{"compound": "SnTi4N2Se", "space_group": "P-6m2, #187", "method": "r2SCAN", "mean net atomic charge of Ti from Bader analysis [e]": 1.49, "mean net atomic charge of Sn from Bader analysis [e]": -0.91, "mean net atomic charge of N from Bader analysis [e]": -1.94, "mean net atomic charge of Se from Bader analysis [e]": -1.18}
{"compound": "Gd2Pd3PtSn2", "space_group": "P3m1", "method": "r2SCAN", "Gd 5d electron count per atom (filled states)": 2.0, "occupied Gd 5d band center relative to the Fermi level [eV]": -2.69, "Gd 4f electron count per atom (filled states)": 7.1, "occupied Gd 4f band center relative to the Fermi level [eV]": -5.31, "Pd 4d electron count per atom (filled states)": 9.3, "occupied Pd 4d band center relative to the Fermi level [eV]": -3.26}
{"compound": "C15H8BrCl2FO", "space_group": "Pc, #7", "method": "r2SCAN+rVV10", "C 2p electron count per atom (filled states)": 2.7, "mean energy of the filled carbon 2p states measured from the valence band edge [eV]": -4.88, "H 1s electron count per atom (filled states)": 0.7, "mean energy of the filled hydrogen 1s states measured from the valence band edge [eV]": -5.64, "O 2p electron count per atom (filled states)": 4.5, "mean energy of the filled oxygen 2p states measured from the valence band edge [eV]": -3.43}
{"compound": "Al4FeMg", "space_group": "Pmma, #51", "method": "r2SCAN", "plasma energy [eV]": 3.84, "rms electron group velocity at EF [×10⁵ m/s]": 5.98, "λ × ρ0 [×10⁻¹⁶ Ω m²]": 21.8, "lowest free-carrier plasma energy [eV]": 3.52, "maximum Drude plasma frequency [eV]": 4.36, "ρλ along the most favorable axis [×10⁻¹⁶ Ω m²]": 17.1}